| compound | space group | system | theory | remark | result |
|---|---|---|---|---|---|
| FeCoPd₆ | P4/mmm, No. 123 | under 2.5 GPa | DFT (PBEsol) | - | relative volume variation -1.192 % |
| InScAl₂N₄ | I4̄m2, No. 119 | keeping the YScAl₂N₄ lattice | DFT (PBEsol) | - | electron effective mass m* 0.19 m0 |
| HfMnCoSn | F4̄3m, No. 216 | - | r2SCAN meta-GGA | - | mean atomic volume 15 A^3/atom |
| In₂BiS | P4/mmm, No. 123 | - | GAM | - | lowest q = 0 optical phonon frequency ν_opt (minus sign if imaginary) -109.2 cm-1 |
| Hf₃TaFe₄ | P4/mmm, No. 123 | - | WC | - | net magnetic moment μ 0.1 μB per atom |
| CsBiSSe | R3m, No. 160 | biaxially strained by -0.8% in the (0001) plane | TASK | - | calculated direct band gap 2.565 eV |
| KAlSiO₄ | I4̄, No. 82 | biaxially strained by -1% in the (001) plane | r2SCAN meta-GGA | - | reciprocal of the direction-averaged inverse hole effective mass 2.486 m0; median photon energy of the optical transitions 13.83 eV; energy relative to the unstrained structure 1.208 meV/atom; average in-plane stress (tensile positive) -1.054 GPa |
| Ni2AuAgSn4 | P2/m | - | DFT (PBEsol) | - | mean atomic volume 19 A^3/atom |
| Ni2CuSn | Fm-3m | -3% biaxial strain in the (111) plane, other dimensions held | HSEsol | - | calculated band gap 0.0 eV |
| Zn₅Mn₂Sb | I4mm, No. 107 | - | HSE06 hybrid DFT | not the ground state | D(E) averaged from about 0.2 eV below to about 0.2 eV above EF 0.370 states/eV per atom; largest local magnetic moment (spin contribution) 4.284 μ_B |
| TaTiCo3Cu | R3m | +2.4% uniaxial strain along [0001], other dimensions held | HSE06 hybrid DFT | - | D(E) averaged from about 0.2 eV below to about 0.2 eV above EF 0.612 states/eV per atom; energy relative to the unstrained structure 8.766 meV/atom; uniaxial normal stress (compression negative) 9.001 GPa |
| CuSe | R3m, No. 160 | - | DFT (PBEsol) | - | D(E) averaged from about 0.2 eV below to about 0.2 eV above EF 0.749 states/eV per atom |
| TaAlGe | I4mm, No. 107 | - | PBEsol+SOC | - | mean atomic volume 16 A^3/atom |
| Cd₃SSeTe | Imm2, No. 44 | - | MACE-MPA-0 (machine-learned potential) | - | E_f -0.6 eV atom⁻¹ |
| ilmenite-type CdSnO₃ | - | under uniaxial strain of -1.2% in the [11̄00] direction | r2SCAN meta-GGA | doubtful | reciprocal of the direction-averaged inverse hole effective mass 2.624 m0 |
| Fe3Co3Ni2 | Fmmm | - | SevenNet-l3i5 (machine-learned potential) | - | mean atomic volume 11 A^3/atom |